Calculated properties

When the reaction SiH2Cl2* → SiHCl2* + H* on Ni/Si-terminated NiSi(111) precovered with 8.6 CO per nm² (1.16 nm² cell) is calculated with rev-vdW-DF2 (remark: the barrier may be too high, as the path starts above the reactants' lowest state), the transition-state Si–H bond length for the bond being broken is 1.76 Å, the rigid-slab imaginary frequency at the first-order saddle point, given as a positive number is 115 cm-1, the q<sub>Bader</sub>(ads) at the TS is -0.34 e and the E<sub>ZPE</sub>(TS) − E<sub>ZPE</sub>(IS) is -0.08 eV.
We ran harmonic transition-state theory on rev-vdW-DF2 on the reaction cyclo[CH(SiCl3)CHCHCHCH]* → cyclo[CH(SiCl2)CHCHCHCH]* + Cl* on Si-terminated ZrSi2(021) (axes c < a < b) (remark: this method missed its lab check on barriers; DFT didn't follow the whole path) and found that its log10 of the forward rate constant in s⁻¹ at 200 °C is 0.0, its log10 of the forward rate constant in s⁻¹ at 300 °C is 2.1, its log10 of the forward rate constant in s⁻¹ at 400 °C is 3.6, its log10 k<sub>b</sub> (s⁻¹ per site, unit coverages) at 300 °C is -5.3 and its common logarithm of the reaction probability per molecule striking the surface from the gas at 300 °C is -4.3.
We ran r2SCAN+rVV10//rev-vdW-DF2 on the reaction Ir(EtCp)(chd)(g) + 3/2 O3(g) → Ir(s) + cyclo[C(CHCH3)CHCHCHCH](g) + C6H6(g) + 3/2 O2(g) + 3/2 H2O(g) (chd: 1,3-cyclohexadiene) (remark: this method missed its lab check, putting depositions too far uphill) and found that its ΔE<sub>elec</sub> of reaction is -5.72 eV, its reaction free energy ΔG(T = 200 °C, p<sub>i</sub> = 1 bar for each gas) is -7.75 eV, its reaction free energy ΔG(T = 300 °C, p<sub>i</sub> = 1 bar for each gas) is -8.15 eV and its reaction free energy ΔG(T = 400 °C, p<sub>i</sub> = 1 bar for each gas) is -8.55 eV.
We ran HSE06-D3(BJ) on r2SCAN+rVV10 geometries on one Br atom on free-standing graphene with a divacancy whose 4 rim atoms each carry one H (remark: r2SCAN+rVV10 missed the one such barrier measured; partly strain, at r2SCAN+rVV10's lattice constant) and found that its relative energy ΔE at the permeation TS (vs. free atom) is 3.73 eV, its energy relative to ½ Br<sub>2</sub> at the transition state for passing through is 4.88 eV and its energy relative to an adatom on the pristine sheet, at the transition state for passing through is 4.31 eV.
We ran r2SCAN on the W adatom on Si-terminated C11b WSi2(112) (top atoms shifted to the lowest form found in the cut's own cell) (remark: not checked against measurements; its lowest form is W on Si's site plus Si adatom; a lower path may exist; may depend on the cell's size; uses lower magnetic states in which it wasn't relaxed; this form of the face wouldn't be stable in equilibrium) and found that its attempt frequency ν<sub>0</sub> (Vineyard) along [11-1] is 220 THz and its abs(ν‡), imaginary mode at the transition state, along [11-1] is 2.5 THz.
We ran r2SCAN ΔSCF on r2SCAN+rVV10 geometries on an N atom (bonded to 2 C and Si, and to Al of the surface) of intact adsorbed SiMe3(NMe2) on bare amorphous Al2O3 (coverage 0.90 per nm²) (remark: its lab check passed, but had no case like this; one small patch, and a learned potential made the glass; at best metastable, as a reacted form is lower) and found that its binding energy E<sub>b</sub> of the nitrogen 1s level with respect to the vacuum level of the surface without adsorbates (calibrated to one measured line) is 405.51 eV.
When IrAl<sub>3</sub> intermetallic (space group P6<sub>3</sub>/mmc) (structure type Na<sub>3</sub>As, shear plane (0001), shear direction [-12-10], other σ<sub>ij</sub> = 0) is calculated with r2SCAN (remark: past the first instability in r2SCAN), the Ir-Al bond length (most elongated bond of this type) under a shear strain of 21% is 3.129 Å, the Ir-Al bond length (most elongated bond of this type) under a shear strain of 24.5% is 3.206 Å, the Ir-Al bond length (most elongated bond of this type) under a shear strain of 28% is 3.285 Å, the Ir-Al bond length (most elongated bond of this type) under a shear strain of 31.5% is 3.372 Å and the Ir-Al bond length (most elongated bond of this type) under a shear strain of 35% is 3.473 Å.
We ran HSE06 on an O atom (bonded to 3 Al at 1.78 to 1.93 Å; 4.3 Å from the defect's centre; 5.1 Å into the amorphous Al2O3 from the other interface) at an O vacancy (charge +2; 4.2 Å into the amorphous Al2O3 from the interface) in a stack of amorphous Al<sub>2</sub>O<sub>3</sub> with an amorphous HfO<sub>2</sub> overlayer (remark: one small model of the interface; includes a wider rearrangement of the stack) and found that its IAO atomic charge of oxygen in the electronic ground state is -0.89 e.
We ran ωB97M-V//r2SCAN+rVV10 on W(NtBu)2(NMe2)2 adsorbed on 4H-SiC(0001), with one H on each top Si atom (molecularly adsorbed at 0.64 per nm²) (remark: not checked against measurements) and found that its binding energy to the surface (negative if bound) is -0.81 eV.
We ran rev-vdW-DF2 on the elementary step CH<sub>3</sub>CH<sub>2</sub>OH* → CH<sub>3</sub>CH<sub>2</sub>O* + H* on the Rh(111) surface precovered by 2.5 Me-amd nm⁻² (1.57 nm² cell, Me-amd: N,N'-dimethylacetamidinate) (remark: not checked against measurements) and found that its reaction energy E<sub>rxn</sub>, non-interacting separate adsorbates is -0.10 eV.
When an I atom (in H2ISi; bonded to Si) of reacted SiH2I2 (split into H2ISi (on O) and I (on La)) on hydroxylated hexagonal La<sub>2</sub>O<sub>3</sub>(0001) (10.0 OH/nm²) (surface coverage 0.83 nm⁻²) is calculated with r2SCAN+rVV10 (remark: one of several forms of this termination; the surface is metastable, as it has a lower form; other products may be lower), the bond distance R(I–Si) is 2.51 Å and the vertical distance above the highest heavy atom of the adsorbate-free surface is 2.6 Å.
We ran r2SCAN+rVV10 on Al<sub>0.75</sub>Sc<sub>0.25</sub>N (wurtzite), Mg content 4.17% and Hf content 4.17% of cation sites (zero stress, single Al<sub>32</sub>Sc<sub>12</sub>Hf<sub>2</sub>Mg<sub>2</sub>N<sub>48</sub> SQS, homogeneous polarization switching via the nonpolar h-BN-like phase) and found that its V/N<sub>cation</sub> at the transition state is 21.97 Å^3, its transition-state c/a ratio is 1.295 and its theoretical band gap (at the transition state) is 2.26 eV.
We ran LAK ΔSCF on r2SCAN geometries on an In atom (with a share of the trapped electrons; neighbours O at 2.13, 2.17, 2.18 and 2.25 Å; nearest metal In at 3.07 Å; 1.74 Å from the defect) at an O vacancy (charge 0; the missing O was bonded to 4 In; nearest metals In at 1.7 Å, In at 2.2 Å, In at 2.4 Å, In at 2.8 Å and In at 3.3 Å) in amorphous In-Ga oxide (In:Ga = 3:1) (remark: not checked against measurements; a learned potential made the glass; it may ionize in a larger cell) and found that its In 3d core-level binding energy shift relative to the In average in the defect-free film is -0.50 eV.
When F migration by the vacancy mechanism in rhombohedral LaAlO3 (space group R-3c) (path: the lowest for long-range travel, on O's site, paired with a vacancy of O, charge +1) is calculated with r2SCAN (remark: rough, as the host's stress is far from linear; a rival form or path lies close; the pair may not be bound; an unconfirmed saddle; not checked against measurements), the lowest eigenvalue of the saddle-point elastic dipole tensor relative to the orientation-averaged ground state (positive for lattice expansion) is 1.0 eV, the intermediate principal value of the saddle-point elastic dipole tensor relative to the orientation-averaged ground state (positive = expansive) is 8.8 eV and the maximum eigenvalue of the elastic dipole difference P<sub>saddle</sub> − ⟨P<sub>gs</sub>⟩, with ⟨ ⟩ the average over orientations (positive = expansive) is 16.1 eV.
We ran DD-r2SCAN on a complex of substitutional N on the O site and substitutional N on the O site in monoclinic HfO<sub>2</sub> (space group P2<sub>1</sub>/c) (O sites: CN = 3 to Hf, d<sub>avg</sub> = 2.08 Å, and CN = 3 to Hf, d<sub>avg</sub> = 2.08 Å, M = 1 μB (q = +3), 2 μB (q = +2), metastable at q = +2) (remark: it has rearranged away from the named sites) and found that its ΔQ (+3/+2) is 2.96 amu^½ Å and its maximum displacement of any atom between the q = +3 and q = +2 geometries is 0.35 Å.
We ran CCSD(T)//ωB97X-D3(BJ) on the gas-phase dissociative electron attachment e⁻ + LaCl3(OMe2) → LaCl2(OMe2) + Cl⁻ (remark: not checked against measurements) and found that its thermochemical threshold at 0 K is 2.00 eV.
When As on Ge's site next to a vacancy of Ge in diamond-cubic Ge (space group Fd-3m) (at the measured lattice, charge -2, spin 1/2, about Cs symmetry, nucleus: As with 3 Ge at 2.47 to 2.48 Å, part of the defect, 3.52 Å from the atom with the most spin) is calculated with r2SCAN on HSE06 geometries (remark: probably depends on the cell's size; sensitive to the k-mesh), the ⁷⁵As nuclear quadrupole coupling constant is -85.6 MHz and the integrated spin magnetization in the atom's Voronoi volume is 0.005 electrons.
We ran rev-vdW-DF2 on SiCl<sub>4</sub> adsorbed on F-precovered (15.7 nm⁻²) Si-terminated TaSi<sub>2</sub>(10-12) (supercell area of 1.53 nm²) (remark: the surface itself rearranges; the layer rearranges into a lower form than its reference; the layer has a lower arrangement that the search missed; the search may have missed a lower arrangement of the layer; may include a further rebuilding of the surface) and found that its adsorbate net charge from Bader charge analysis is 0.03 e, its ΔΦ (after minus before adsorption) is -0.03 eV and its highest-frequency harmonic mode of the adsorbate is 594 cm-1.
We ran r2SCAN on Bi on Y's site in cubic Y2O3 (space group Ia-3) (on the Y site with 6 O neighbours at a mean 2.28 Å, net spin 0 μB at charge 0 and 1 μB at charge -1) (remark: one charge is never the lowest (negative U); such energies were too low in their lab check) and found that its vertical excitation energy from the defect level to the CBM, initial charge state -1 is 1.92 eV.
We ran r2SCAN+rVV10 on r2SCAN geometries on an Ir atom inserted into amorphous Zn<sub>2</sub>SiO<sub>4</sub> (-1 charge state, Fermi level at the middle of the gap, averaged over supercells using the most stable site in each) (remark: not checked against measurements; a learned potential made the glass) and found that its solution energy with bulk iridium as the reference state is 4.05 eV and its solution energy referenced to the isolated Ir atom is -3.53 eV.
When vacancy-mediated migration of Os in nickel silicide NiSi<sub>2</sub> (space group Fm-3m) (replacing nickel, with a nickel-site vacancy as its partner) is calculated with r2SCAN (remark: this method missed its lab check), the E<sub>a</sub> for diffusion at constant c<sub>v</sub> is 4.66 eV.
We ran r2SCAN on an In atom (with a share of the trapped electrons; neighbours O at 2.09, 2.16, 2.27 and 2.50 Å; nearest metal In at 2.92 Å; 1.61 Å from the defect) at an O vacancy holding one H (charge -1; as H on metal; the missing O was bonded to 2 In and 2 Ga; nearest metals In at 1.6 Å, In at 2.1 Å, Ga at 2.2 Å, Ga at 2.3 Å and Zn at 3.4 Å) in amorphous mixed oxide of indium, gallium and zinc in the atomic proportions 2:3:1 (remark: a learned potential made the glass; metals trap two of the electrons, and in HSE06 such forms are almost never as stable as charge +1) and found that its excess s-electron population in the atomic sphere over that of the same atom in the absence of the defect is 0.11.
We ran r2SCAN-D4/SMD//B3LYP-D4 on Si-N bond cleavage in Si(NH<sub>2</sub>)<sub>2</sub>(OH)-N(SiH<sub>3</sub>)<sub>2</sub> (silicon nitride cluster model) by HO<sub>2</sub>⁻ in water, O-O bond of HO<sub>2</sub>⁻ retained (microsolvated by 3 extra waters, 1 mol/L etchant, associative route) (remark: this method missed its lab check; the change with temperature is unreliable; ωB97M-V's Si-N barriers are far below those from measured etch rates) and found that its log10 of the reaction rate per bond in 1/s from the Eyring equation at 80 °C with 1 M etchant is 4.6.
We ran harmonic transition-state theory on r2SCAN+rVV10//rev-vdW-DF2 on the reaction MoH2Cp2* → MoH2(Cp)* + (Cp)* on Si-terminated Mo5Si3(110) (remark: the same calculation in rev-vdW-DF2 missed its lab check on barriers; the saddle has no imaginary mode on a rigid slab; DFT didn't follow the whole path) and found that its log10 of the forward rate constant in s⁻¹ at 200 °C is 10.2, its log10 of the forward rate constant in s⁻¹ at 300 °C is 10.8, its log10 of the forward rate constant in s⁻¹ at 400 °C is 11.2, its log10 k<sub>b</sub> (s⁻¹ per site, unit coverages) at 300 °C is -3.0 and its common logarithm of the reaction probability per molecule striking the surface from the gas at 300 °C is 0.0.
When an N atom (bonded to H, C and N, and to W of the surface) of intact adsorbed benzotriazole on adsorbate-free W(110) (surface coverage 0.88 nm⁻²) is calculated with r2SCAN ΔSCF on r2SCAN+rVV10 geometries (remark: its lab check passed, but had no case like this), the BE(N 1s) relative to the Fermi edge with single-line experimental calibration is 400.54 eV.
When a complex of substitutional Nb on the Zr site and substitutional F on the O site in monoclinic ZrO<sub>2</sub> (lowest-energy configuration for each charge state) is calculated with DD-r2SCAN (remark: the pair may not be bound; not checked against measurements), the min eig(P<sub>ij</sub>), elastic dipole tensor, q = +2, E<sub>F</sub> − E<sub>VBM</sub> = 0 (positive for expansion) is -12.0 eV, the P<sub>2</sub> (principal elastic dipole components ordered P<sub>1</sub> ≤ P<sub>2</sub> ≤ P<sub>3</sub>, positive = expansive), q = +2, E<sub>F</sub> = E<sub>VBM</sub> is -2.0 eV and the largest principal elastic dipole component, q = +2, Fermi level referenced to and set at the VBM (positive sign for lattice dilation) is -0.6 eV.
We ran HSE06 on r2SCAN geometries on an In atom (bonded to 5 O; 4.00 Å from the defect) at an O vacancy (charge 0; the missing O was bonded to 2 In and 2 Zn; nearest metals Zn at 1.5 Å, In at 1.9 Å, In at 2.3 Å, Zn at 2.3 Å and Zn at 3.5 Å) in amorphous mixed oxide of indium, gallium and zinc in the atomic proportions 3:1:1 (remark: such values missed their lab check, which had only other elements; a learned potential made the glass; it may ionize in a larger cell) and found that its ¹¹⁵In NMR quadrupolar coupling parameter C_Q is 204 MHz.
We ran DD-PBE0 on HSE06 geometries on Au on Si's site in zinc-blende SiGe (space group F-43m) (an ordered alloy, charge +1, spin 1, about C1 symmetry, nucleus: Ge with 3 Si at 2.39 to 2.40 Å and 1 Au at 2.50 Å, 2.5 Å from the atom with the most spin) (remark: the ground state is unsure; the isotropic part lacks core polarization) and found that its a<sub>iso</sub>(⁷³Ge) is -16.2 MHz and its anisotropic ⁷³Ge hyperfine coupling constant b (A∥ = a + 2b) is -5.98 MHz.
When an ordered alloy with germanium at a site fraction x = 1/16 on the ruthenium sublattice of Ru (space group P6<sub>3</sub>/mmc) (Ru<sub>15</sub>Ge (P-6m2), uncharged cell) is calculated with r2SCAN, the average lattice parameter a referred to the host unit cell is 2.708 Å and the mean c lattice constant per host cell is 4.267 Å.
When the reaction iPr-amd* → CH3CH(CH3)NC(CH3)NC(CH3)CH3* + H* on Al/Cu-terminated θ-CuAl2(101) (iPr-amd: N,N'-diisopropylacetamidinate) is calculated with r2SCAN+rVV10//rev-vdW-DF2 (remark: not checked against measurements), the reaction energy E<sub>rxn</sub>, non-interacting separate adsorbates is 0.09 eV.
When La on Al's site in RhAl (space group Pm-3m) (rich limits set by the pure elements or spontaneous vacancies, ignoring other compounds) is calculated with PBEsol on r2SCAN geometries (remark: not checked against measurements), the La impurity formation energy in the Rh-rich limit, referenced to bulk La is 1.23 eV and the La impurity formation energy in the Al-rich limit, referenced to bulk La is 3.17 eV.
When the etch step (*N)2SiF2 + Cl(g) → (*N)SiClF2 + *N• (Cl• breaking the Si-N back bond, from the Si side; once the site has reacted with 1 HF) on amorphous Si3N4 with 4.3 F and 4.3 NH per nm² (1.16 nm² cell, Si site starting with 1.58 and 1.58 Å bonds to F and 1.73 and 1.74 Å bonds to N) is calculated with r2SCAN+rVV10 (remark: one patch of a glass that a learned potential made; one site of one small amorphous model; the saddle covers only a later part of the step; the surface is metastable, as it has a lower form), the ZPE correction to E<sub>a</sub> (from the adsorbed state) is -0.02 eV.